formula; case; functional; remark; result
amorphous In-Zn-O with In:Zn = 2:1; "Zn atom (bonded to 3 O and 1 H; to 4 O without the defect; 1.67 Å from the defect) at interstitial H (charge -1; as H on metal; nearest metals Zn at 1.6 Å, Zn at 1.7 Å, In at 2.9 Å, In at 3.3 Å and Zn at 3.6 Å)"; LAK on r2SCAN geometries; "such values missed their lab check; a learned potential made the glass; usually not the lowest form at this charge; includes a lasting rearrangement of the glass"; C_Q(⁶⁷Zn) -11.0 MHz
amorphous In-Zn-O with In:Zn = 1:5; "Zn atom (bonded to 4 O; 2.70 Å from the defect) at interstitial H (charge -1; as a hydroxyl; nearest metals Zn at 2.4 Å, Zn at 2.4 Å, Zn at 2.7 Å, Zn at 2.7 Å and Zn at 3.0 Å)"; HSE06 on r2SCAN geometries; "such values missed their lab check; a learned potential made the glass; it may ionize in a larger cell; metals trap two of the electrons, and in HSE06 such forms are almost never as stable as charge +1; includes a lasting rearrangement of the glass"; C_Q(⁶⁷Zn) 25.8 MHz
amorphous Ga-Zn-O with Ga:Zn = 1:1; Zn atom (bonded to 4 O at 1.90 to 2.04 Å) (the lower in coupling of 2 such), undefected host, quenched structure no. 8; LAK on r2SCAN geometries; "such values missed their lab check; a learned potential made the glass"; C_Q(⁶⁷Zn) -22.2 MHz
amorphous Ga-Zn-O with Ga:Zn = 1:2; "Zn atom (bonded to 4 O; 2.60 Å from the defect) at interstitial H (charge -1; as a hydroxyl; nearest metals Zn at 2.4 Å, Ga at 2.6 Å, Zn at 2.6 Å, Ga at 2.6 Å and Zn at 3.0 Å)"; HSE06 on r2SCAN geometries; "such values missed their lab check; a learned potential made the glass; metals trap two of the electrons, and in HSE06 such forms are almost never as stable as charge +1; the sign means little, as η is near 1"; C_Q(⁶⁷Zn) -10.5 MHz
amorphous oxide with a metal composition of In:Ga:Zn = 1:1:2; "Zn atom (with a share of the trapped electrons; neighbours O at 1.95, 2.00 and 2.13 Å; nearest metal Zn at 2.49 Å; 1.78 Å from the defect) at an O vacancy (charge 0; the missing O was bonded to 1 In, 1 Ga and 2 Zn; nearest metals Zn at 1.8 Å, In at 1.9 Å, Zn at 1.9 Å, Ga at 2.5 Å and Zn at 3.4 Å)"; HSE06 on r2SCAN geometries; "such values missed their lab check; a learned potential made the glass"; "C_Q(⁶⁷Zn) 19.6 MHz; asymmetry parameter of the nuclear quadrupole interaction 0.23"
amorphous oxide with a metal composition of In:Ga:Zn = 5:1:6; "Zn atom (bonded to 4 O; 2.70 Å from the defect) at two interstitial H from a split H2 (charge 0; as one H on metal and a hydroxyl; the metals nearest to either H are Zn at 1.7 Å, Zn at 1.8 Å, In at 2.7 Å, Zn at 2.7 Å and Zn at 2.7 Å)"; HSE06 on r2SCAN geometries; "such values missed their lab check; a learned potential made the glass"; C_Q(⁶⁷Zn) 20.0 MHz
amorphous In-Zn-O with In:Zn = 1:2; "Zn atom (bonded to 4 O; to 3 O without the defect; 3.96 Å from the defect) at an O vacancy (charge 0; the missing O was bonded to 1 In and 3 Zn; nearest metals Zn at 1.7 Å, In at 2.4 Å, Zn at 2.4 Å, Zn at 2.7 Å and Zn at 3.0 Å)"; HSE06 on r2SCAN geometries; "such values missed their lab check; a learned potential made the glass"; C_Q(⁶⁷Zn) 19.8 MHz
amorphous oxide with a metal composition of In:Ga:Zn = 2:1:3; Zn atom (bonded to 4 O at 1.91 to 2.16 Å), undefected host, quenched structure no. 7; r2SCAN with semicore states; "such values missed their lab check; a learned potential made the glass; the sign means little, as η is near 1"; C_Q(⁶⁷Zn) -13.9 MHz
amorphous In-Ga-Zn oxide (In:Ga:Zn = 10:1:1); Zn atom (bonded to 4 O at 1.91 to 2.10 Å), defect-free, quenched sample 7; LAK on r2SCAN geometries; "such values missed their lab check; a learned potential made the glass"; C_Q(⁶⁷Zn) 26.7 MHz
amorphous oxide with a metal composition of In:Ga:Zn = 1:1:4; "Zn atom (bonded to 4 O; 3.32 Å from the defect) at an O vacancy holding one H (charge -1; as H on metal; the missing O was bonded to 1 In and 2 Zn; nearest metals Zn at 1.6 Å, Zn at 1.8 Å, In at 1.8 Å, Zn at 2.8 Å and In at 2.9 Å)"; r²SCAN; "such values missed their lab check; a learned potential made the glass; metals trap two of the electrons, and in HSE06 such forms are almost never as stable as charge +1"; "C_Q(⁶⁷Zn) 15.1 MHz; asymmetry parameter of the nuclear quadrupole interaction 0.54"
amorphous Ga-Zn oxide (Ga:Zn = 1:5); "Zn atom (bonded to 4 O; 4.00 Å from the defect) at an O vacancy holding one H (charge -1; as H on metal; the missing O was bonded to 4 Zn; nearest metals Zn at 1.9 Å, Zn at 2.0 Å, Zn at 2.1 Å, Zn at 2.2 Å and Zn at 3.4 Å)"; LAK on r2SCAN geometries; "such values missed their lab check; a learned potential made the glass; it may ionize in a larger cell; metals trap two of the electrons, and in HSE06 such forms are almost never as stable as charge +1"; C_Q(⁶⁷Zn) -22.7 MHz
amorphous oxide with a metal composition of In:Ga:Zn = 1:2:1; "Zn atom (bonded to 4 O; 3.44 Å from the defect) at interstitial H (charge +1; as a hydroxyl; nearest metals Ga at 2.4 Å, Zn at 2.6 Å, Ga at 2.7 Å, Ga at 3.3 Å and In at 3.4 Å)"; r²SCAN; "such values missed their lab check; a learned potential made the glass"; "C_Q(⁶⁷Zn) 44.0 MHz; asymmetry parameter of the nuclear quadrupole interaction 0.52"
amorphous In-Zn-O with In:Zn = 1:3; "Zn atom (bonded to 4 O; 3.88 Å from the defect) at an O vacancy holding one H (charge -1; as H on metal; the missing O was bonded to 1 In and 3 Zn; nearest metals Zn at 1.5 Å, Zn at 1.9 Å, In at 2.2 Å, Zn at 2.7 Å and Zn at 2.9 Å)"; LAK on r2SCAN geometries; "such values missed their lab check; a learned potential made the glass; it may ionize in a larger cell; metals trap two of the electrons, and in HSE06 such forms are almost never as stable as charge +1"; C_Q(⁶⁷Zn) 18.6 MHz
amorphous oxide with a metal composition of In:Ga:Zn = 1:3:6; "Zn atom (bonded to 4 O; 2.89 Å from the defect) at interstitial H (charge +1; as a hydroxyl; nearest metals Zn at 2.3 Å, Zn at 2.4 Å, Zn at 2.8 Å, Zn at 2.9 Å and In at 2.9 Å)"; r²SCAN; "such values missed their lab check; a learned potential made the glass"; "C_Q(⁶⁷Zn) -20.6 MHz; asymmetry parameter of the nuclear quadrupole interaction 0.50"
amorphous Ga-Zn-O with Ga:Zn = 5:1; Zn atom (bonded to 4 O at 1.92 to 1.95 Å), undefected host, quenched structure no. 8; r2SCAN with semicore states; "such values missed their lab check; a learned potential made the glass"; C_Q(⁶⁷Zn) 14.6 MHz
amorphous Ga-Zn-O with Ga:Zn = 2:1; "Zn atom (bonded to 6 O; 3.92 Å from the defect) at an O vacancy with one H 2.5 Å away (charge -1; as H on metal; the missing O was bonded to 2 Ga and 2 Zn; the metals nearest to the vacant site are Zn at 1.6 Å, Ga at 2.1 Å, Ga at 2.2 Å, Zn at 2.4 Å and Ga at 3.6 Å)"; r²SCAN; "such values missed their lab check; a learned potential made the glass; metals trap two of the electrons"; "C_Q(⁶⁷Zn) 6.1 MHz; asymmetry parameter of the nuclear quadrupole interaction 0.71"